Computed values

PBEsol run on bcc Cr, (001) surface, 8.5 Å thick film (remark: doubtful) finished: mean density of states in a window of roughly ±0.2 eV centred on E_F = 1.352 states/eV per atom